Relaxed structures from a DFT study of a Si vacancy near the interface of SiO2 on the polar faces of 4H-SiC (model 3)

They can include metastable forms and reference structures, such as a clean host or a free molecule. Learned potentials proposed many of the starting structures, and made any amorphous part.

A periodic cell (C91H8O62Si118, charge +1, net moment 1 μB), relaxed in r2SCAN:
279
Lattice="11.0972 0 0 -0.4268 11.089 0 -0.2774 0.1456 26.3739" pbc="T T T"
C 4.131 4.496 0.604
C 3.282 7.483 0.589
C 0.047 0.05 0.746
C 8.042 0.786 0.667
C 5.038 1.524 0.696
C 10.141 3.01 0.725
C 7.144 3.763 0.672
C 1.165 5.219 0.746
C 5.516 9.645 0.674
C 1.969 2.181 0.752
C 9.309 5.967 0.787
C 6.323 6.709 0.757
C 0.343 8.171 0.793
C 8.52 8.98 0.814
C 2.422 10.407 0.841
Si 3.725 2.751 1.228
Si 9.782 1.26 1.267
Si 6.748 2.025 1.299
Si 0.737 3.495 1.332
Si 8.86 4.241 1.309
Si 5.859 4.98 1.296
Si 2.876 5.738 1.262
Si 8.04 7.203 1.337
Si 5.021 7.94 1.294
Si 4.197 10.882 1.276
Si -0.093 6.455 1.365
Si 2.038 8.654 1.373
Si 10.239 9.444 1.401
Si 7.184 10.181 1.36
Si 1.633 0.541 1.618
C 9.743 1.272 3.199
C 6.74 2.017 3.193
C 3.734 2.757 3.164
C 0.761 3.495 3.231
C 8.87 4.233 3.21
C 5.872 4.977 3.192
C 2.897 5.725 3.182
C 8.03 7.214 3.229
C 5.02 7.937 3.198
C 7.178 10.157 3.237
C 4.178 10.883 3.198
C -0.082 6.456 3.256
C 2.05 8.659 3.268
C 10.189 9.422 3.286
C 1.625 0.539 3.414
Si 6.313 0.292 3.838
Si 8.454 2.505 3.826
Si 5.451 3.25 3.806
Si 2.473 3.997 3.825
Si 7.593 5.472 3.824
Si 4.596 6.211 3.825
Si 6.734 8.427 3.844
Si 3.356 1.045 3.881
Si 0.324 1.791 3.906
Si 10.581 4.733 3.856
Si 1.627 6.936 3.877
Si 9.741 7.692 3.878
Si 3.754 9.163 3.858
Si 0.78 9.881 3.947
Si 8.891 10.648 3.868
C 6.313 0.285 5.736
C 8.453 2.507 5.73
C 5.461 3.248 5.713
C 2.482 3.994 5.742
C 7.6 5.471 5.726
C 4.604 6.207 5.733
C 6.73 8.419 5.748
C 3.344 1.042 5.778
C 0.337 1.789 5.795
C 10.593 4.737 5.757
C 1.636 6.937 5.787
C 9.74 7.689 5.778
C 3.751 9.165 5.761
C 0.778 9.894 5.829
C 8.881 10.643 5.767
Si 6.743 2.01 6.333
Si 8.885 4.238 6.345
Si 5.891 4.975 6.32
Si 1.624 0.55 6.405
Si 9.727 1.281 6.381
Si 3.764 2.771 6.36
Si 0.776 3.518 6.394
Si 2.917 5.703 6.388
Si -0.075 6.456 6.401
Si 8.025 7.196 6.362
Si 5.019 7.928 6.376
Si 2.058 8.659 6.424
Si 10.156 9.412 6.414
Si 7.167 10.142 6.368
Si 4.185 10.885 6.377
C 6.741 2.002 8.219
C 8.901 4.243 8.23
C 5.918 4.976 8.215
C 1.619 0.556 8.306
C 9.73 1.281 8.263
C 3.766 2.764 8.268
C 0.788 3.53 8.302
C 2.934 5.687 8.322
C -0.06 6.467 8.303
C 8.031 7.199 8.251
C 5.001 7.915 8.28
C 2.048 8.656 8.326
C 10.152 9.421 8.311
C 7.159 10.131 8.262
C 4.172 10.878 8.263
Si 7.198 3.728 8.806
Si 6.322 6.712 8.848
Si 10.997 0.061 8.933
Si 8.023 0.77 8.861
Si 5.031 1.512 8.855
Si 2.057 2.288 8.913
Si 10.17 3.005 8.875
Si 4.246 4.464 8.874
Si 9.318 5.975 8.88
Si 8.448 8.914 8.92
Si 5.444 9.639 8.884
Si 2.465 10.395 8.919
Si 1.23 5.256 8.973
Si 3.294 7.397 8.98
Si 0.329 8.198 8.96
C 8.008 0.754 10.74
C 5.014 1.522 10.738
C 7.176 3.719 10.666
C 6.274 6.68 10.722
C -0.115 0.084 10.85
C 2.073 2.338 10.82
C 10.178 3.021 10.754
C 9.314 5.984 10.765
C 8.433 8.898 10.836
C 5.402 9.608 10.771
C 2.445 10.409 10.812
C 1.303 5.353 10.916
C 3.181 7.281 10.932
C 0.306 8.23 10.88
Si 5.867 4.925 11.206
Si 6.737 1.999 11.285
Si 8.884 4.25 11.299
Si 1.603 0.574 11.447
Si 9.672 1.31 11.443
Si 0.77 3.579 11.428
Si 8.001 7.148 11.428
Si 4.955 7.859 11.403
Si 7.129 10.117 11.396
Si 4.156 10.872 11.395
Si 3.781 2.717 11.464
Si -0.103 6.511 11.498
Si 2.008 8.704 11.513
Si 10.125 9.452 11.53
C 2.532 6.003 11.633
C 5.759 4.965 13.02
C 6.689 2 13.093
C 8.861 4.267 13.112
C 2.769 5.766 13.201
C 1.579 0.625 13.323
C 0.665 3.547 13.283
C 7.978 7.114 13.343
C 4.987 7.888 13.261
C 7.107 10.112 13.269
C 4.165 10.901 13.268
C 9.588 1.321 13.381
C 3.765 2.825 13.388
C -0.111 6.514 13.418
C 2.038 8.771 13.426
C 10.121 9.48 13.493
Si 6.298 0.337 13.785
Si 7.472 5.281 13.814
Si 4.535 6.143 13.758
Si 6.695 8.351 13.842
Si 3.333 1.045 13.898
Si 0.216 1.833 13.863
Si 8.244 2.678 13.864
Si 5.609 3.312 13.86
Si 2.348 3.984 13.947
Si 10.456 4.779 13.893
Si 1.614 7.051 14.017
Si 9.66 7.703 14.032
Si 3.815 9.18 13.96
Si 8.743 10.671 14.016
Si 0.775 10.034 14.084
C 7.084 3.784 15.067
O 6.422 0.552 15.399
O 4.643 5.845 15.374
O 3.431 0.901 15.516
O 0.116 1.956 15.476
O 10.091 4.773 15.508
H 9.609 7.67 15.512
O 6.653 8.205 15.461
O 2.089 3.737 15.593
O 1.907 7.248 15.628
O 4.198 9.179 15.579
O 8.419 10.655 15.644
O 1.006 10.317 15.72
H 7.077 3.823 16.151
Si 1.081 2.758 16.498
Si 5.493 8.709 16.48
Si 7.068 11.072 16.472
Si 2.412 0.238 16.595
Si 4.582 5.966 16.993
Si 10.47 4.944 17.074
Si 1.836 6.799 17.19
O 1.773 1.558 17.316
O 0.423 6.111 17.275
O 6.254 9.903 17.275
O 5.093 7.457 17.417
O 7.884 1.164 17.476
O 0.138 3.585 17.513
O 3.059 5.792 17.476
O 5.421 4.8 17.708
O 2.719 10.576 17.804
O 9.296 5.464 18.059
O 1.848 7.846 18.418
O 7.005 3.181 18.948
Si 7.577 1.671 18.96
Si 5.688 4.099 19.148
O 10.521 7.637 19.422
Si 2.584 10.541 19.424
Si 9.627 6.265 19.466
O 4.447 3.175 19.621
O 6.508 0.692 19.697
Si 0.919 8.218 19.715
O 8.973 1.632 19.78
O 1.159 9.831 19.815
O 3.835 9.617 19.903
O 8.188 6.691 20.038
O 3.062 0.94 20.073
O 5.964 5.252 20.242
O 10.443 5.168 20.355
O 5.886 7.889 20.497
Si 3.838 2.189 20.768
Si 6.759 6.556 20.769
Si 4.777 8.942 21.036
O 1.368 7.63 21.166
Si 6.268 0.613 21.313
Si 9.047 1.695 21.39
O 5.022 1.565 21.684
O 2.906 3.055 21.756
O 9.415 3.189 21.834
Si 10.357 4.495 21.824
O 5.566 10.171 21.76
O 10.124 0.66 21.995
O 7.6 1.237 21.989
O 3.821 8.13 22.043
O 2.795 5.7 22.095
Si 2.474 7.278 22.297
O 7.062 6.342 22.352
O 0.687 4.153 22.47
Si 2.291 4.258 22.633
O 9.622 5.576 22.749
O 8.748 9.639 23.254
Si 8.231 5.992 23.408
Si 9.51 11.06 23.438
O 2.022 7.598 23.86
O -0.116 11.025 24.108
O 2.709 4.192 24.215
O 8.644 7.273 24.284
Si 8.062 8.742 24.415
O 9.041 0.83 24.466
O 7.773 4.909 24.491
O 6.455 8.627 24.521
O 5.283 4.127 24.609
O 7.151 2.429 24.662
O 3.962 9.117 24.689
O 5.963 11.11 24.668
O 4.088 6.408 24.76
Si 3.174 7.733 25.047
Si 3.923 4.824 25.106
Si 7.603 0.992 25.185
Si 6.765 3.877 25.19
Si 5.388 9.679 25.188
Si 0.833 0.389 25.559
O 1.376 1.962 25.707
O 8.56 9.422 25.789
O 1.752 10.54 25.791
H 4.765 1.651 25.971
H 9.901 3.178 26
H 0.833 5.358 26.02
H 6.066 6.855 26.036
H 9.068 6.133 26.071
H 0.067 8.327 26.068

A periodic cell (C91H8O62Si118, charge +1, net moment 1 μB), relaxed in r2SCAN:
279
Lattice="11.0972 0 0 -0.4268 11.089 0 -0.2774 0.1456 26.3739" pbc="T T T"
C 4.126 4.5 0.588
C 3.279 7.49 0.577
C 0.038 0.054 0.728
C 8.033 0.79 0.653
C 5.032 1.529 0.678
C 1.964 2.179 0.723
C 10.132 3.012 0.708
C 7.136 3.766 0.66
C 1.159 5.221 0.723
C 6.314 6.712 0.74
C 5.512 9.649 0.659
C 9.3 5.968 0.775
C 0.335 8.175 0.769
C 8.51 8.986 0.799
C 2.419 10.419 0.815
Si 3.721 2.759 1.215
Si 2.869 5.743 1.248
Si 9.767 1.265 1.256
Si 6.74 2.031 1.29
Si 0.723 3.502 1.318
Si 8.848 4.245 1.302
Si 5.852 4.985 1.285
Si -0.105 6.457 1.348
Si 8.03 7.207 1.32
Si 5.016 7.946 1.284
Si 4.196 10.889 1.263
Si 2.028 8.658 1.357
Si 10.226 9.447 1.386
Si 7.174 10.189 1.352
Si 1.615 0.544 1.604
C 3.724 2.761 3.145
C 9.731 1.277 3.183
C 6.729 2.022 3.182
C 0.75 3.498 3.209
C 8.858 4.236 3.197
C 5.862 4.982 3.177
C 2.887 5.732 3.16
C -0.094 6.461 3.232
C 8.019 7.218 3.208
C 5.013 7.943 3.182
C 2.041 8.671 3.243
C 7.168 10.165 3.225
C 4.172 10.89 3.18
C 10.178 9.428 3.264
C 1.615 0.545 3.391
Si 6.302 0.3 3.833
Si 8.439 2.511 3.822
Si 5.44 3.257 3.801
Si 2.461 4.003 3.809
Si 10.565 4.738 3.843
Si 7.58 5.478 3.818
Si 4.586 6.218 3.812
Si 6.726 8.435 3.831
Si 3.746 9.172 3.843
Si 3.346 1.048 3.866
Si 0.31 1.794 3.891
Si 1.613 6.945 3.852
Si 9.726 7.699 3.861
Si 0.766 9.888 3.929
Si 8.879 10.655 3.858
C 6.302 0.295 5.73
C 8.439 2.513 5.724
C 5.445 3.256 5.702
C 2.465 4 5.715
C 10.577 4.74 5.738
C 7.586 5.477 5.715
C 4.591 6.217 5.712
C 1.616 6.952 5.747
C 6.728 8.429 5.725
C 3.743 9.174 5.74
C 3.33 1.041 5.753
C 0.323 1.787 5.771
C 9.722 7.699 5.752
C 0.761 9.904 5.801
C 8.871 10.649 5.753
Si 6.725 2.022 6.34
Si 3.743 2.768 6.348
Si 8.869 4.244 6.346
Si 5.875 4.985 6.327
Si 1.614 0.553 6.396
Si 9.716 1.286 6.376
Si 0.762 3.511 6.37
Si 2.893 5.718 6.356
Si -0.092 6.468 6.371
Si 8.013 7.201 6.356
Si 5.022 7.937 6.352
Si 2.042 8.673 6.391
Si 10.146 9.417 6.403
Si 7.159 10.149 6.361
Si 4.174 10.893 6.374
C 6.72 2.021 8.226
C 3.731 2.763 8.225
C 8.88 4.251 8.231
C 5.877 4.989 8.208
C 8.018 7.205 8.243
C 5.019 7.934 8.237
C 1.607 0.555 8.294
C 9.718 1.284 8.254
C 0.767 3.51 8.257
C 2.888 5.723 8.266
C -0.089 6.483 8.259
C 2.03 8.679 8.274
C 10.146 9.422 8.295
C 7.157 10.142 8.251
C 4.162 10.89 8.26
Si 7.164 3.754 8.83
Si 10.99 0.059 8.929
Si 8.009 0.784 8.858
Si 5.002 1.536 8.87
Si 2.043 2.283 8.916
Si 10.155 3.006 8.876
Si 4.172 4.476 8.85
Si 1.177 5.238 8.893
Si 9.307 5.982 8.878
Si 6.312 6.713 8.856
Si 3.311 7.447 8.892
Si 0.333 8.198 8.939
Si 8.445 8.918 8.916
Si 5.445 9.655 8.881
Si 2.457 10.398 8.916
C 7.999 0.775 10.729
C 7.181 3.756 10.696
C 4.299 4.345 10.688
C 1.001 5.21 10.746
C 6.326 6.718 10.739
C 3.336 7.608 10.742
C 10.977 0.07 10.84
C 4.986 1.536 10.759
C 2.042 2.287 10.833
C 10.157 2.996 10.761
C 9.321 5.993 10.767
C 8.45 8.912 10.832
C 5.442 9.653 10.77
C 2.445 10.406 10.817
C 0.327 8.224 10.865
Si 6.716 2.029 11.287
Si 8.895 4.258 11.325
Si 5.893 5.001 11.32
Si 9.661 1.297 11.429
Si 8.023 7.172 11.446
Si 5.032 7.91 11.408
Si 7.15 10.147 11.391
Si 4.159 10.887 11.405
Si 1.595 0.559 11.453
Si 3.734 2.785 11.513
Si 0.758 3.514 11.457
Si -0.08 6.513 11.496
Si 2.028 8.688 11.519
Si 10.138 9.449 11.522
C 6.707 2.005 13.094
C 8.906 4.266 13.148
C 5.837 4.985 13.126
C 1.594 0.587 13.334
C 9.602 1.308 13.343
C 0.718 3.526 13.337
C 5.015 7.877 13.274
C 7.13 10.121 13.26
C 4.177 10.884 13.289
C -0.073 6.499 13.398
C 8.011 7.118 13.371
C 3.776 2.785 13.491
C 2.07 8.709 13.453
C 10.138 9.467 13.483
Si 6.312 0.342 13.778
Si 0.223 1.79 13.861
Si 8.277 2.66 13.866
Si 5.64 3.301 13.905
Si 10.514 4.77 13.917
Si 7.524 5.271 13.896
Si 4.658 6.145 13.923
Si 6.729 8.369 13.857
Si 3.344 1.017 13.951
C 2.852 5.671 13.952
Si 9.694 7.694 14.032
Si 3.843 9.158 13.982
Si 8.765 10.675 14.007
Si 0.788 9.99 14.081
Si 2.369 3.873 14.192
Si 1.586 7.029 14.152
C 7.16 3.732 15.115
O 6.43 0.576 15.39
O 0.026 1.805 15.468
O 10.25 4.849 15.548
O 5.091 5.991 15.504
H 9.669 7.662 15.512
O 6.709 8.321 15.481
O 3.379 0.83 15.574
O 4.211 9.133 15.613
O 8.442 10.71 15.637
O 0.984 10.22 15.721
O 2.001 3.503 15.784
O 1.522 7.326 15.778
H 7.164 3.732 16.201
Si 5.549 8.784 16.519
Si 7.097 11.14 16.463
Si 2.365 0.122 16.623
Si 0.916 2.547 16.59
Si 10.522 4.848 17.146
Si 4.77 6.097 17.079
O 3.201 5.938 17.303
Si 1.825 6.751 17.265
O 6.282 10 17.298
O 1.603 1.341 17.396
O 7.896 1.244 17.464
O -0.123 3.341 17.54
O 0.681 5.71 17.6
O 5.239 7.58 17.551
O 2.719 10.486 17.822
O 5.494 4.904 17.863
O 9.335 5.526 18.017
O 1.834 7.787 18.501
Si 7.595 1.685 18.97
O 7.029 3.195 19.032
Si 5.713 4.109 19.249
O 10.494 7.645 19.446
Si 2.578 10.513 19.439
Si 9.613 6.266 19.459
O 4.456 3.167 19.64
O 6.531 0.685 19.692
O 8.993 1.622 19.785
Si 0.893 8.205 19.764
O 3.833 9.606 19.932
O 1.153 9.815 19.853
O 8.156 6.656 20.016
O 3.065 0.925 20.062
O 5.968 5.198 20.413
O 10.403 5.157 20.358
O 5.867 7.857 20.524
Si 3.843 2.165 20.769
Si 6.762 6.547 20.815
Si 4.771 8.924 21.056
O 1.317 7.622 21.224
Si 6.28 0.591 21.305
Si 9.049 1.692 21.392
O 5.026 1.532 21.681
O 2.917 3.033 21.765
Si 10.35 4.487 21.827
O 5.582 10.149 21.763
O 9.399 3.187 21.854
O 10.135 0.662 21.992
O 7.608 1.218 21.991
O 2.786 5.692 22.096
O 3.799 8.124 22.061
Si 2.456 7.266 22.315
O 0.689 4.127 22.447
O 7.118 6.417 22.394
Si 2.29 4.243 22.623
O 9.656 5.571 22.784
O 8.742 9.635 23.242
Si 8.271 6.009 23.438
Si 9.506 11.055 23.425
O 2.01 7.584 23.881
O -0.12 11.01 24.099
O 2.704 4.188 24.209
O 8.685 7.284 24.325
Si 8.064 8.744 24.41
O 9.045 0.829 24.459
O 7.778 4.92 24.5
O 6.457 8.618 24.514
O 7.157 2.434 24.649
O 5.284 4.127 24.595
O 3.962 9.115 24.68
O 5.965 11.107 24.652
O 4.094 6.408 24.751
Si 3.178 7.73 25.043
Si 3.923 4.823 25.09
Si 7.602 0.993 25.169
Si 6.765 3.88 25.178
Si 5.391 9.678 25.173
Si 0.816 0.39 25.543
O 1.377 1.963 25.692
O 8.542 9.452 25.779
O 1.758 10.568 25.777
H 4.763 1.657 25.952
H 9.886 3.181 25.983
H 0.829 5.361 25.998
H 6.054 6.858 26.019
H 0.056 8.33 26.045
H 9.059 6.129 26.06

A periodic cell (C91H8O62Si118, charge -1, net moment 1 μB), relaxed in r2SCAN:
279
Lattice="11.0972 0 0 -0.4268 11.089 0 -0.2774 0.1456 26.3739" pbc="T T T"
C 4.125 4.498 0.594
C 3.277 7.486 0.579
C 0.039 0.055 0.731
C 8.034 0.791 0.657
C 5.031 1.527 0.684
C 1.961 2.186 0.736
C 10.131 3.014 0.713
C 7.136 3.765 0.665
C 1.156 5.223 0.729
C 6.315 6.711 0.744
C 5.512 9.647 0.662
C 9.3 5.968 0.778
C 0.335 8.175 0.775
C 8.512 8.987 0.806
C 2.417 10.412 0.824
Si 3.717 2.753 1.224
Si 9.773 1.266 1.263
Si 6.739 2.028 1.299
Si 0.728 3.5 1.322
Si 8.851 4.244 1.31
Si 5.852 4.984 1.294
Si 2.867 5.74 1.255
Si 8.032 7.206 1.328
Si 5.016 7.943 1.29
Si 4.191 10.886 1.269
Si -0.102 6.458 1.356
Si 2.03 8.66 1.362
Si 10.231 9.448 1.394
Si 7.176 10.187 1.359
Si 1.627 0.546 1.604
C 3.724 2.761 3.149
C 9.731 1.277 3.185
C 6.729 2.022 3.185
C 0.748 3.499 3.213
C 8.857 4.237 3.2
C 5.862 4.981 3.18
C 2.886 5.731 3.162
C -0.095 6.461 3.236
C 8.019 7.218 3.211
C 5.012 7.942 3.183
C 2.041 8.667 3.246
C 7.167 10.165 3.227
C 4.171 10.888 3.182
C 10.178 9.428 3.267
C 1.615 0.544 3.391
Si 6.302 0.299 3.841
Si 8.441 2.51 3.829
Si 5.439 3.256 3.809
Si 2.46 4.002 3.817
Si 7.581 5.477 3.826
Si 4.585 6.216 3.821
Si 6.727 8.433 3.838
Si 3.345 1.046 3.873
Si 0.313 1.793 3.896
Si 10.568 4.737 3.851
Si 1.613 6.945 3.861
Si 9.728 7.698 3.869
Si 3.745 9.17 3.851
Si 0.768 9.888 3.934
Si 8.881 10.654 3.865
C 6.302 0.295 5.731
C 8.439 2.513 5.726
C 5.444 3.256 5.704
C 2.464 4 5.716
C 10.576 4.739 5.741
C 7.586 5.477 5.716
C 4.59 6.217 5.713
C 1.614 6.951 5.749
C 6.727 8.429 5.726
C 3.742 9.173 5.742
C 3.33 1.04 5.754
C 0.322 1.786 5.771
C 9.722 7.697 5.755
C 0.761 9.903 5.802
C 8.871 10.649 5.755
Si 6.724 2.023 6.348
Si 5.874 4.986 6.336
Si 1.612 0.553 6.404
Si 9.716 1.286 6.383
Si 3.741 2.768 6.356
Si 0.761 3.511 6.378
Si 8.869 4.244 6.355
Si 2.89 5.721 6.368
Si -0.094 6.467 6.382
Si 8.012 7.201 6.364
Si 5.021 7.937 6.361
Si 2.04 8.672 6.401
Si 10.145 9.416 6.41
Si 7.158 10.149 6.368
Si 4.172 10.893 6.382
C 6.72 2.021 8.227
C 3.73 2.762 8.224
C 8.879 4.249 8.233
C 5.875 4.989 8.208
C 8.018 7.203 8.244
C 5.02 7.934 8.236
C 1.607 0.553 8.294
C 9.719 1.283 8.255
C 0.766 3.508 8.256
C 2.887 5.723 8.265
C -0.088 6.479 8.262
C 2.032 8.677 8.277
C 10.147 9.419 8.297
C 7.158 10.142 8.251
C 4.162 10.889 8.261
Si 7.161 3.757 8.837
Si 10.99 0.058 8.934
Si 8.008 0.785 8.862
Si 4.999 1.538 8.877
Si 2.042 2.285 8.923
Si 10.155 3.007 8.884
Si 4.165 4.479 8.856
Si 1.181 5.235 8.908
Si 9.307 5.982 8.887
Si 6.309 6.712 8.864
Si 3.313 7.447 8.905
Si 0.334 8.194 8.948
Si 8.444 8.916 8.922
Si 5.445 9.655 8.888
Si 2.456 10.396 8.924
C 7.999 0.775 10.729
C 7.177 3.759 10.698
C 4.286 4.349 10.681
C 1.013 5.196 10.748
C 6.321 6.718 10.74
C 3.347 7.621 10.745
C 10.978 0.065 10.841
C 4.985 1.532 10.759
C 2.04 2.286 10.833
C 10.153 2.99 10.763
C 9.318 5.992 10.77
C 8.452 8.909 10.832
C 5.449 9.656 10.771
C 2.444 10.407 10.818
C 0.333 8.215 10.868
Si 6.715 2.028 11.283
Si 8.892 4.253 11.323
Si 5.879 4.997 11.319
Si 9.662 1.295 11.428
Si 8.02 7.163 11.444
Si 5.03 7.911 11.413
Si 7.154 10.146 11.389
Si 4.163 10.886 11.402
Si 1.599 0.559 11.453
Si 3.735 2.79 11.505
Si 0.757 3.518 11.455
Si -0.069 6.492 11.495
Si 2.039 8.681 11.523
Si 10.144 9.439 11.521
C 6.707 2.004 13.089
C 8.9 4.266 13.147
C 5.83 4.988 13.123
C 1.594 0.586 13.335
C 9.603 1.306 13.343
C 0.71 3.522 13.334
C 5.017 7.88 13.277
C 7.133 10.122 13.258
C 4.177 10.886 13.288
C -0.076 6.496 13.394
C 8.008 7.118 13.37
C 3.775 2.789 13.479
C 2.072 8.71 13.452
C 10.141 9.463 13.483
Si 6.312 0.342 13.767
Si 6.724 8.365 13.85
Si 3.345 1.031 13.939
Si 0.227 1.797 13.857
Si 8.275 2.661 13.859
Si 5.63 3.305 13.888
Si 10.517 4.77 13.901
Si 7.509 5.27 13.887
C 2.851 5.68 13.871
Si 4.596 6.13 13.915
Si 9.699 7.682 14.024
Si 3.843 9.154 13.973
Si 8.769 10.673 13.998
Si 2.384 3.949 14.146
Si 1.631 6.984 14.123
Si 0.798 9.981 14.074
C 7.154 3.726 15.109
O 6.428 0.572 15.386
O 0.03 1.795 15.469
O 10.254 4.847 15.543
O 5.164 6.014 15.488
H 9.661 7.658 15.505
O 6.724 8.352 15.48
O 3.391 0.834 15.568
O 4.211 9.137 15.615
O 8.447 10.714 15.637
O 0.986 10.226 15.722
O 2.006 3.506 15.756
O 1.468 7.355 15.759
H 7.156 3.73 16.194
Si 7.097 11.136 16.449
Si 5.553 8.789 16.508
Si 2.37 0.132 16.606
Si 0.939 2.557 16.561
Si 4.78 6.112 17.036
Si 10.547 4.846 17.128
Si 1.821 6.769 17.214
O 3.208 5.975 17.265
O 6.281 10.007 17.303
O 1.619 1.352 17.389
O 7.892 1.241 17.462
O -0.097 3.343 17.534
O 0.694 5.72 17.607
O 5.256 7.586 17.55
O 2.723 10.497 17.817
O 5.472 4.913 17.86
O 9.354 5.51 18.018
O 1.838 7.793 18.478
Si 7.586 1.688 18.959
O 7.014 3.197 19.03
Si 5.7 4.119 19.234
Si 9.629 6.257 19.448
Si 2.579 10.513 19.425
O 10.502 7.64 19.452
O 4.449 3.174 19.649
O 6.524 0.691 19.694
Si 0.91 8.198 19.744
O 8.98 1.629 19.787
O 3.835 9.608 19.931
O 1.159 9.81 19.853
O 8.17 6.647 20.01
O 3.066 0.921 20.068
O 5.968 5.203 20.406
O 10.412 5.156 20.368
O 5.888 7.867 20.521
Si 3.839 2.165 20.769
Si 6.773 6.546 20.802
Si 4.779 8.924 21.046
O 1.339 7.617 21.209
Si 6.275 0.595 21.303
Si 9.042 1.693 21.392
O 5.021 1.534 21.685
O 2.91 3.026 21.77
Si 10.352 4.486 21.833
O 5.583 10.152 21.759
O 9.402 3.185 21.859
O 10.125 0.66 21.992
O 7.6 1.224 21.993
O 2.791 5.684 22.097
O 3.817 8.111 22.052
Si 2.468 7.263 22.309
O 7.123 6.413 22.384
O 0.69 4.127 22.458
Si 2.292 4.24 22.631
O 9.656 5.565 22.794
O 8.746 9.636 23.246
Si 8.266 6.007 23.439
Si 9.505 11.059 23.433
O 2.019 7.586 23.871
O -0.121 11.022 24.1
O 2.707 4.185 24.213
O 8.681 7.285 24.319
Si 8.064 8.746 24.415
O 9.035 0.832 24.455
O 7.768 4.919 24.496
O 6.457 8.621 24.509
O 5.282 4.126 24.599
O 7.153 2.434 24.652
O 4.089 6.404 24.75
O 3.967 9.11 24.676
O 5.964 11.107 24.654
Si 3.922 4.821 25.105
Si 3.178 7.729 25.051
Si 7.598 0.994 25.181
Si 6.761 3.878 25.19
Si 5.391 9.676 25.183
Si 0.825 0.393 25.551
O 1.366 1.967 25.687
O 8.54 9.453 25.78
O 1.749 10.549 25.771
H 4.761 1.656 25.959
H 9.886 3.182 25.988
H 0.826 5.364 26.003
H 6.055 6.854 26.023
H 9.061 6.126 26.064
H 0.057 8.332 26.051
